DFT results

Crystal, Symmetry, System, Theory, Remark, Volume [Å^3/atom]
NiCoFe5, R3m, +4.5% biaxial strain in the (10-10) plane, MACE-MPA-0 (machine-learned potential), "doubtful: the cells may differ in a second way, such as a distortion that only some of them made, so their differences needn't come from the stated change", 11.6
Pb4Ni3Pt2, P3m1, -, PBEsol, -, 18.7
PbNiH6, R-3m, -, HSE06, -, 9.1
CuNi2Au4Co, P4mm, -, HSE06, doubtful: the cell isn't fully relaxed, 15.1
Mg4CaBaAs4, Cmmm, -, SCAN, -, 24.4
GaZnNO, Pca2_1, -, r2SCAN, -, 11.7
GaAu2Mg2, P4/mbm, -, r2SCAN, -, 18.5
InNbScC, P-3m1, -, OFR2, -, 16.8
CaSiF6, R-3, -, PBEsol, "doubtful: the pseudopotential, basis or grid may have caused an error", 14.0
Sn3SeSTe, C2/c, -, SevenNet-0 (machine-learned potential), -, 28.5
Pb4CdS2Se3, R-3m, -, HSE12s+SOC, -, 26.7
PtIrLaSi2, P4/nmm, -, HSE03, -, 17.7